Computed values

According to transition-state theory with Eckart tunneling on PW6B95-D3(BJ)//ωB97X-D3(BJ), the gas-phase addition RuO4 + GeH4 → RuO2(GeH3O)(OH) (remark: not checked against measurements; may be far slower at low pressure) has a log10 of the rate constant in cm³ molecule⁻¹ s⁻¹ (100 °C, high-pressure limit) of -15.5, a log10 of the rate constant in cm³ molecule⁻¹ s⁻¹ (200 °C, high-pressure limit) of -14.8, a log10 of the rate constant in cm³ molecule⁻¹ s⁻¹ (300 °C, high-pressure limit) of -14.3 and a log10 of the rate constant in cm³ molecule⁻¹ s⁻¹ (400 °C, high-pressure limit) of -13.9.
At the HSE level, a defect pair of an O monovacancy and a substitutional Ga impurity at the Mg site in rock-salt MgO (charge 0, spin 1/2, about C4v symmetry, nucleus: O with 5 Mg at 2.09 to 2.10 Å and 1 Ga at 2.34 Å, 2.34 Å from the atom with the most spin) shows a net p spin on the atom (in its PAW sphere) of 0.030 electrons.